DFT results

According to PBEsol, Si substituting for As in rock-salt InAs [Fm-3m] (3.7% Si) has a near-Fermi-level density of states (DOS, window half-width ≈ 0.4 eV) of 0.538 states/eV per atom.

According to r²SCAN+SOC, a neutral H interstitial in ZnSn2 [Fm-3m] (24-atom cell, Sn-rich) has an E_form of 1.1 eV.

According to PBEsol, Ru3Nb2Ca [P4/mmm, No. 123] has an incompressibility of 151 GPa.

At the vdW-DF2 level, substitutional Sb on the S site in La2BaS4 [I-42d, No. 122] (1 out of 16) (remark: doubtful: it includes the strain energy of another functional's geometry) shows a substitutional energy of 3.9 eV.

At the TASK level, RhTaP(010) surface [Pnma, No. 62] (7.5 Å thick film) shows a near-Fermi-level density of states (DOS, window half-width ≈ 0.2 eV) of 0.524 states/eV per atom.

According to r²SCAN+rVV10, a sheet of MnS2 [P63mc] (1 layer) has a heat of formation of -0.8 eV/atom.

At the HISS level, substitutional Ru on the Rh site in PtRh2Mg [P4/mmm, No. 123] (1 out of 16) shows a near-Fermi-level density of states (DOS, window half-width ≈ 0.4 eV) of 0.428 states/eV per atom.

According to HSE06, Sn4AuPd2(10-11) surface [R-3m, No. 166] (11.2 Å thick film) has a computed band gap of 0.0 eV.

At the r²SCAN level, a neutral As-on-Rh antisite in ZrRhAs [P31m] (27-atom cell, from the pure elements) shows an E_form of 2.4 eV.

According to HSE06, a (110) slab of calcium tin oxide (CaSnO3) (thickness ≈ 12 Å, indices referred to the ordered cell) has an ionization energy of 6.6 eV.

According to HSE06, substitutional Si on the Pt site in Cu3Au-type Pt3Mn (1 out of 24) has a degree of spin polarisation around E_F of 10.72 % and a maximum local spin moment of 4.327 μ_B.

According to HSE06, InWO4 [P21/c, No. 14] (remark: doubtful: it includes the strain energy of another functional's geometry) has a heat of formation of -1.8 eV/atom.

According to LDA, Eu2O2S(10-11) surface [P-3m1, No. 164] (11.9 Å thick film) has a computed band gap of 0.0 eV.

According to HSE06, substitutional Li on the Cu site in CuZr4As [P4/mcc, No. 124] (1 out of 4) has a near-Fermi-level density of states (DOS, window half-width ≈ 0.4 eV) of 0.683 states/eV per atom.

According to LDA, Sn4Mn6LaGe2(10-11) surface [P6/mmm, No. 191] (8.1 Å thick film) has a near-Fermi-level density of states (DOS, window half-width ≈ 0.2 eV) of 0.717 states/eV per atom, a degree of spin polarisation around E_F of -7.37 % and a maximum local spin moment of 3.516 μ_B.

At the r²SCAN+D3(BJ) level, Ag substituting for Ir in Ti3Ir2Si3 [Cmcm] (1 in 12) shows a near-Fermi-level density of states (DOS, window half-width ≈ 0.4 eV) of 0.592 states/eV per atom.

At the MACE-MPA-0 (machine-learned potential) level, Sc5LuSe4S4 [P-1, No. 2] shows a cell volume per atom of 22 A^3/atom.

According to PBEsol, Al5Pt11 [P2/m, No. 10] has a near-Fermi-level density of states (DOS, window half-width ≈ 0.4 eV) of 0.349 states/eV per atom.

At the LDA level, substitutional S on the Se site (next to 2 Bi, 3 In and 1 La) in BiIn2LaSe4 [P2/m, No. 10] (1 out of 16) (remark: doubtful: it includes the strain energy of another functional's geometry) shows a substitutional energy of -0.1 eV.

At the r²SCAN+D3(BJ) level, neutral interstitial O in Au2BaO2 [I41/amd, No. 141] (30-atom supercell, referenced to the pure elements) shows an E_form of 0.3 eV.

At the rMS-RPBEl level, substitutional As on the Te site in ZnAg2GeTe4 [I-4, No. 82] (1 out of 16) (remark: doubtful: it includes the strain energy of another functional's geometry) shows a substitutional energy of 0.9 eV.

According to HSE06, a two-dimensional structure of Sn2MoHfSe8 [C2/m, No. 12] (1-layer slab) (remark: not the ground state) has a computed band gap of 0.0 eV.

According to MACE-MPA-0 (machine-learned potential), Ca2RuH6 [Fm-3m] has a heat of formation of -0.7 eV/atom.

According to MACE-MPA-0 (machine-learned potential), Sn2Ru2Mg [P4/mbm, No. 127] has a heat of formation of -0.1 eV/atom.

According to r²SCAN, Ag2BaSiS2Te2 [C2, No. 5] has a minimum nearest-neighbour distance of 2.115 angstrom.

At the r²SCAN level, Cu2NiCo(11-20) surface [R-3m, No. 166] (3.7 Å thick film) (remark: doubtful: it includes the strain energy of another functional's geometry) shows a surface energy σ of 2.2 J/m2.

According to HSE06, a neutral O interstitial in Zr2O [P-31m] (27-atom cell) has a near-Fermi-level density of states (DOS, window half-width ≈ 0.4 eV) of 0.273 states/eV per atom.

As measured, bulk AgF (Fm-3m) has a smallest direct gap of 4.63 eV (single crystal, direct transition at zone centre). According to HSE06, the (10-10) face of silver monofluoride (AgF) [P63/mmc, No. 194] (10.6 Å thick film) (remark: doubtful) has a computed E_g (direct) of 1.428 eV.

According to revPBE0, As substituting for Sb in In3AlP3Sb [Pm] (1 in 4) has a computed largest energy gap near the Fermi level of 1.538 eV and a computed HOMO-LUMO energy gap ΔE_HL of 1.538 eV.

At the MS-PBEl level, BiGa4Au3Sr2 [C222, No. 21] shows a near-Fermi-level density of states (DOS, window half-width ≈ 0.4 eV) of 0.368 states/eV per atom.

According to PBEsol+DMFT, PdCo4Hf5 [P4/mmm, No. 123] has a largest long-lived d-shell local moment in the paramagnetic state of 0.506 μ_B and a largest instantaneous d-shell moment m_inst of 1.505 μ_B.

According to HSE06, a neutral Cu-on-La antisite in Cu4LaAsP2 [P4/nmm, No. 129] (32-site supercell) has a near-Fermi-level density of states (DOS, window half-width ≈ 0.4 eV) of 0.185 states/eV per atom.